{"compound": "cubic potassium tantalate", "system": "ε_biax = +2.4% in the (111) plane, all other strains zero", "method": "r2SCAN meta-GGA", "E(ε) − E(0) [meV atom⁻¹]": 20.51, "direction-averaged in-plane stress σip (positive for tension) [GPa]": 10.59}
{"compound": "Al5AsP4", "space_group": "#82", "system": "ε_biax = -3% in the (001) plane, all other strains zero", "method": "DFT (PBE)", "effective mass of electrons [m_0]": 0.31}